{"formula": "Ti2SiC MAX phase", "xc": "r2SCAN+SOC", "calculated bandgap [eV]": 0.00}
{"formula": "post-perovskite calcium stannate", "case": "+2% uniaxial strain along [100], other dimensions held", "xc": "r2SCAN meta-GGA", "calculated bandgap [eV]": 3.08, "experiment": "unstrained CaSnO3 (perovskite, Pnma): optical gap = 4.44 eV"}
{"formula": "tetragonal SrLa2S2F4", "sg": "No. 139", "case": "-1% biaxial strain in the (001) plane", "xc": "r2SCAN+rVV10", "calculated bandgap [eV]": 2.12}
{"formula": "orthorhombic CsBrF2", "sg": "No. 58", "xc": "HSE06 hybrid DFT", "calculated bandgap [eV]": 5.17}
{"formula": "tetragonal Na2SrBiF", "sg": "No. 123", "xc": "GW (G₀W₀@PBEsol)", "calculated bandgap [eV]": 1.03}
{"formula": "Ag2In2Se3Te", "sg": "C2", "xc": "HSE06 hybrid DFT", "calculated bandgap [eV]": 0.91}
{"formula": "tetragonal MgPtSi", "sg": "No. 129", "case": "on the lattice of MgNiSi", "xc": "DFT (PBEsol)", "calculated bandgap [eV]": 0.00, "experiment": "unstrained MgPtSi (phase not stated): band gap = 0 eV (a metal, no gap)"}
{"formula": "Rb2KCl3", "sg": "P-3m1", "case": "on the lattice of Rb2KBr3", "xc": "DD-RSH-CAM", "calculated bandgap [eV]": 8.48}
{"formula": "cubic CaCd2La", "sg": "No. 225", "xc": "HSE06 hybrid DFT", "calculated bandgap [eV]": 0.00}
{"formula": "tetragonal Sc2CuSi2", "sg": "No. 127", "xc": "MS0", "calculated bandgap [eV]": 0.00}
{"formula": "chalcopyrite cadmium silicon phosphide", "xc": "DFT-LDA", "calculated bandgap [eV]": 1.22, "experiment": "band gap = 2.2 eV"}
{"formula": "monoclinic N2SeS2O2", "sg": "No. 15", "case": "at 1 GPa", "xc": "HSE06+D3(BJ)", "calculated bandgap [eV]": 2.33}
{"formula": "alpha-copper indium diselenide", "xc": "r2SCAN meta-GGA", "remark": "doubtful: the gap is so narrow that the bands may be crossed or inverted", "calculated bandgap [eV]": 0.04, "experiment": "band gap = 0.98 eV (chalcopyrite)"}
{"formula": "SrBi2S6", "sg": "P-31m", "xc": "SCAN", "remark": "doubtful: the gap is so narrow that the bands may be crossed or inverted", "calculated bandgap [eV]": 0.14}
{"formula": "orthorhombic Ba2SeS2", "sg": "No. 36", "xc": "MS1", "calculated bandgap [eV]": 2.32}
{"formula": "Si6Sn2CGe3", "sg": "Fmm2", "xc": "HSE06 hybrid DFT", "calculated bandgap [eV]": 0.38}